PdV₂AsTe (space group No. 11) by DFT (PBEsol) → density of states within about 0.2 eV of the Fermi energy 0.791 states/eV per atom
Au₅Ag₄Sb (space group No. 156) by r2SCAN meta-GGA → density of states within about 0.2 eV of the Fermi energy 0.252 states/eV per atom
Cu₂HgPbSe₂Te₂ (space group No. 5), under uniaxial strain of -3% in the [001] direction, other dimensions fixed by DFT (PBEsol) → density of states within about 0.2 eV of the Fermi energy 0.245 states/eV per atom, total energy per atom referenced to zero strain 5.411 meV atom⁻¹, uniaxial tensile stress (negative in compression) -2.068 GPa
Hf4Mo (space group R-3m) by r2SCAN meta-GGA → density of states within about 0.2 eV of the Fermi energy 0.780 states/eV per atom